Computed values

When gaseous SnF3 is calculated with PBE0-D3(BJ), the molecular dipole moment is 3.10 D, the E_HOMO is -8.77 eV, the calculated E_gap (HOMO-LUMO) is 3.22 eV, the E_ZPE is 14.0 kJ/mol, the standard-state entropy at 298 K is 316 J/(mol K) and the calculated harmonic wavenumber of the strongest IR absorption band is 625 cm⁻¹.
We ran scalar-relativistic r²SCAN on an isolated neutral Al–Re atom pair (lowest state found, positive when the dipole vector (− to +) points toward Re) and found that its dipole moment at R = 0.25 Å is 2.45 D, its dipole moment at R = 0.3 Å is 2.05 D, its dipole moment at R = 0.35 Å is 1.69 D, its dipole moment at R = 0.4 Å is 0.25 D, its dipole moment at R = 0.45 Å is -1.69 D and its dipole moment at R = 0.5 Å is 2.04 D.
We ran ωB97M-V without VV10//ωB97X-D3(BJ) on gaseous HfCl2(OH) (name: dichloro(hydroxo)hafnium) and found that its electric dipole moment is 2.75 D.
When gaseous Pt(allyl)2 is calculated with PBE0-D3(BJ), the molecular dipole moment is 0.32 D, the E_HOMO is -6.08 eV, the calculated E_gap (HOMO-LUMO) is 5.79 eV, the E_ZPE is 373.3 kJ/mol, the standard-state entropy at 298 K is 364 J/(mol K) and the calculated harmonic wavenumber of the strongest IR absorption band is 543 cm⁻¹.
When gaseous MoHCp(CO)2 is calculated with ωB97X-D3(BJ), the electric dipole moment is 3.51 D.
We ran scalar-relativistic r²SCAN on an isolated neutral O–As atom pair (lowest state found, positive when the dipole vector (− to +) points toward As) and found that its dipole moment at R = 1 Å is -0.59 D, its dipole moment at R = 1.1 Å is -0.02 D, its dipole moment at R = 1.2 Å is 0.53 D, its dipole moment at R = 1.3 Å is 1.05 D and its dipole moment at R = 1.4 Å is 1.54 D.
When an isolated neutral Zr–Bi atom pair (lowest state found, positive when the dipole vector (− to +) points toward Bi) is calculated with scalar-relativistic r²SCAN, the dipole moment at R = 0.35 Å is -0.54 D, the dipole moment at R = 0.4 Å is -3.30 D, the dipole moment at R = 0.45 Å is -1.94 D, the dipole moment at R = 0.5 Å is -3.78 D, the dipole moment at R = 0.6 Å is -4.24 D and the dipole moment at R = 0.7 Å is -4.67 D.
When gaseous Cu(nacnac)(NCMe) (NCMe: acetonitrile, nacnac: N,N'-dimethyl-2,4-pentanediiminato) is calculated with PBE0-D3(BJ), the molecular dipole moment is 5.88 D, the E_HOMO is -4.58 eV, the calculated E_gap (HOMO-LUMO) is 4.01 eV, the E_ZPE is 630.6 kJ/mol, the standard-state entropy at 298 K is 553 J/(mol K) and the calculated harmonic wavenumber of the strongest IR absorption band is 1543 cm⁻¹.
We ran PBE0-D3(BJ) on gaseous ReBr (remark: a ground state's spin is unsure) and found that its molecular dipole moment is 2.31 D, its E_HOMO is -5.41 eV, its calculated E_gap (HOMO-LUMO) is 2.05 eV, its E_ZPE is 1.7 kJ/mol, its standard-state entropy at 298 K is 275 J/(mol K) and its calculated harmonic wavenumber of the strongest IR absorption band is 284 cm⁻¹.
When gaseous SnEt2Cl2 (name: dichlorodiethyltin) is calculated with ωB97M-V without VV10//ωB97X-D3(BJ), the electric dipole moment is 3.75 D.
We ran PBE0-D3(BJ) on gaseous SbH2(iPr) and found that its molecular dipole moment is 1.03 D, its E_HOMO is -6.79 eV, its calculated E_gap (HOMO-LUMO) is 6.31 eV, its E_ZPE is 280.3 kJ/mol, its standard-state entropy at 298 K is 349 J/(mol K) and its calculated harmonic wavenumber of the strongest IR absorption band is 1945 cm⁻¹.
We ran ωB97M-V without VV10//ωB97X-D3(BJ) on gaseous PtMe (name: methylplatinum) and found that its electric dipole moment is 0.82 D.
We ran ωB97M-V without VV10//ωB97X-D3(BJ) on gaseous AuF (name: gold monofluoride) and found that its electric dipole moment is 4.67 D.
When gaseous LaS (name: lanthanum monosulfide) is calculated with ωB97M-V without VV10//ωB97X-D3(BJ), the electric dipole moment is 6.09 D.
When an isolated neutral In–Ta atom pair (lowest state found, positive when the dipole vector (− to +) points toward Ta) is calculated with scalar-relativistic r²SCAN, the dipole moment at R = 0.9 Å is 3.31 D, the dipole moment at R = 1 Å is 0.58 D, the dipole moment at R = 1.1 Å is 1.09 D, the dipole moment at R = 1.2 Å is 3.44 D, the dipole moment at R = 1.3 Å is 3.38 D and the dipole moment at R = 1.4 Å is 3.12 D.
We ran PBE0-D3(BJ) on gaseous SiBrI3 and found that its μ is 0.27 D, its E_HOMO is -7.74 eV, its calculated ΔE_HOMO-LUMO is 5.27 eV, its ZPVE is 11.5 kJ/mol and its S_m° (T = 298 K) is 407 J/(mol K).